- SrSbF (space group P21/m): vdW-DF-cx formation energy per atom -2.31 eV/atom
- delafossite CuO2Pr: r2SCANh formation energy per atom -2.44 eV/atom
- Bi3La19S29Sr5 (space group P1): DFT-r2SCAN formation energy per atom -2.35 eV/atom
- AsBrCd2 (space group I-42d): HSE06+D3 formation energy per atom -0.36 eV/atom
- Ir2Re (space group P6_3/mmc): r2SCAN+rVV10 formation energy per atom -0.17 eV/atom
- B11BeSc2Y2Zr2 (space group Pm): DFT-r2SCAN formation energy per atom -0.77 eV/atom
- Ru4Sn2TaY (space group R-3m): DFT-r2SCAN formation energy per atom -0.47 eV/atom
- N8Nb8O24TiZr7 (space group P1): DFT-HSE06 formation energy per atom -2.65 eV/atom